DFT results

We ran HSE06-D3(BJ)//r2SCAN+rVV10 on the reaction Si-H* + BuSH → Si-SBu* + H2 (BuSH = butanethiol) on α-cristobalite SiO₂(101) with a surface Si-H density of 4.9 nm⁻² (1.63 nm² cell) (remark: r2SCAN+rVV10 missed its lab check on barriers) and found that its activation barrier from the adsorbed state is 2.02 eV and its apparent barrier (transition state vs. separated reactants) is 1.53 eV. When the etch step (*Si)2(*SiH)SiH + HF(g) + NH3(g) → (*Si)2(*SiH)SiF + H2(g) + NH3(g) (HF replacing H, with NH3 as the proton's relay) on H-terminated Si(100)-(2×1), one H per dimer atom (1.18 nm² cell) is calculated with HSE06-D3(BJ)//r2SCAN+rVV10 (remark: r2SCAN+rVV10 missed its lab check on barriers; a barrierless path may exist; a higher saddle may lie on the way; the saddle covers only a later part of the step), the activation energy from the adsorbed state is 0.60 eV and the energy of the transition state relative to the isolated reactants is -0.27 eV. When the reaction Cl* + H* → HCl(g) (recombinative desorption) at the two atoms of one dimer (Ge-Cl and Ge-H) on otherwise Cl-covered Si(001)-2×1 (2.36 nm² cell) is calculated with HSE06-D3(BJ)//r2SCAN+rVV10 (remark: r2SCAN+rVV10 missed its lab check on barriers), the forward activation energy is 1.71 eV, the backward barrier from the adsorbed products is 0.12 eV and the energetic span of the reaction path, desorption included (largest rise from any state to a later one) is 2.07 eV. We ran optB88-vdW//r2SCAN+rVV10 on the reaction Ru(chd)(CO)3 → Ru(chd)(CO)2* + CO (Ru(chd)(CO)3 = tricarbonyl(1,3-cyclohexadiene)ruthenium) on TiN(111), with a full layer of O in the places of the next N, and H on one O in three (0.93 nm² cell) (remark: r2SCAN+rVV10 missed its lab check on barriers) and found that its activation barrier from the adsorbed state is 1.57 eV and its apparent barrier (transition state vs. separated reactants) is 0.61 eV. We ran ωB97M-V//r2SCAN+rVV10 on the reaction O-H* + Hf(MeCp)2Me(OMe) → O-Hf(MeCp)2Me* + MeOH (Hf(MeCp)2Me(OMe) = methoxo(methyl)bis(methylcyclopentadienyl)hafnium) on OH-terminated amorphous TiO₂ (4.1 OH nm⁻²) (1.46 nm² cell) (remark: r2SCAN+rVV10 missed its lab check on barriers; one patch of a glass that a learned potential made) and found that its activation barrier from the adsorbed state is 0.65 eV and its apparent barrier (transition state vs. separated reactants) is -1.10 eV. When the reaction O-H* + SiMe2(nBu)(NMe2) → O-SiMe2(nBu)* + HNMe2 (SiMe2(nBu)(NMe2) = butyl(dimethylamino)dimethylsilane) on OH-terminated amorphous HfO₂ (6.7 OH nm⁻²) (1.19 nm² cell) is calculated with optB88-vdW//r2SCAN+rVV10 (remark: r2SCAN+rVV10 missed its lab check on barriers; crowded by its periodic images; one patch of a glass that a learned potential made), the activation barrier from the adsorbed state is 1.02 eV. We ran r2SCAN+rVV10 on the etch step *WO + *O → WO2(g) (the W is an adatom, and takes O from the terrace) on W(110) with 8.0×10¹⁴ cm⁻² O adsorbed on the terrace (1.13 nm² cell) (remark: not checked against measurements) and found that its barrier height is 0.36 eV, its backward barrier from the adsorbed product state is 0.27 eV and its effective barrier including desorption, defined as the largest rise from any state to a later state is 5.69 eV. When the etch step *AlF + HCl(g) → *AlF-Cl + H (on 1 O) (HCl splitting its H-Cl bond) on amorphous Al₂O₃ with a surface F coverage of 7.2 nm⁻² (at a site with one Al that starts bonded to F at 1.78, O at 1.80, O at 1.88, O at 1.88 and O at 1.88 Å, 1.11 nm² cell) is calculated with rev-vdW-DF2//r2SCAN+rVV10 (remark: not checked against measurements; a lower path may exist; a surface atom is also pulled from its site; one patch of a glass that a learned potential made; one site of one small amorphous model; the surface is metastable, as it has a lower form), the activation energy from the adsorbed state is 0.41 eV, the E(TS) − E(separated reactants) is -0.23 eV and the reverse activation energy is 0.88 eV. We ran r2SCAN+rVV10 on the reaction Si2H6(g) → SiH3* + SiH3* (dissociative adsorption; SiH3 goes to the Si atom and SiH3 to the Ge atom) at the two atoms of one dimer (bare Si and bare Ge) on strained Si₀.₇₅Ge₀.₂₅(001)-(2×1):H, lattice-matched in plane to Si (−1.0%), with the reaction site excluded from the H coverage (2.36 nm² cell) (remark: this method missed its lab check on barriers; one random arrangement of the alloy) and found that its activation energy from the adsorbed state is 0.70 eV, its apparent activation energy (TS relative to the separated reactants) is 0.21 eV, its reverse activation energy is 2.60 eV and its energetic span of the reaction path (largest rise from any state to a later one) is 0.70 eV. We ran ωB97M-V//r2SCAN+rVV10 on the etch step (*N)3SiF + HF(g) + H2O(g) → (*N)2SiF2 + *NH + H2O(g) (HF breaking the Si-N back bond, with H2O as the proton's relay) on amorphous Si3N4 with 4.3 NH2 and 4.3 NH per nm² (at a site where one Si atom starts bonded to F at 1.59, N at 1.73, N at 1.76, N at 1.78 Å, 1.16 nm² cell) (remark: r2SCAN+rVV10 missed its lab check on barriers; its edge-sharing tetrahedra may be unusually reactive; one patch of a glass that a learned potential made; one site of one small amorphous model; the surface is metastable, as it has a lower form) and found that its activation energy from the adsorbed state is 1.22 eV and its energy of the transition state relative to the isolated reactants is -0.15 eV. When the reaction CH3* + H* → CH4(g) (recombinative desorption) at two neighbouring top atoms (Si-CH3 and Si-H) on otherwise H-covered 4H-SiC(0001) (0.98 nm² cell) is calculated with rev-vdW-DF2//r2SCAN+rVV10 (remark: r2SCAN+rVV10 missed its lab check on barriers; a spin crossing wasn't calculated), the activation energy Ea is 3.18 eV and the backward activation energy from the adsorbed product complex is 0.16 eV. We ran HSE06-D3(BJ)//r2SCAN+rVV10 on the etch step (*Ge)2GeBr2 + HF(g) → (*Ge)GeBr2F + *GeH (HF breaking the Ge-Ge back bond; once the site has reacted with 1 Br2) on Ge(100)-(2×1):Br with one Br per dimer atom (1.28 nm² cell) (remark: r2SCAN+rVV10 missed its lab check on barriers; a barrierless path may exist; a higher saddle may lie on the way; includes the strain of a crowded layer; other bonds change too; the saddle covers only a later part of the step) and found that its activation energy from the adsorbed state is 1.11 eV, its E(TS) − E(separated reactants) is 0.97 eV and its overall Ea (max. rise from any state to a later state) is 1.11 eV.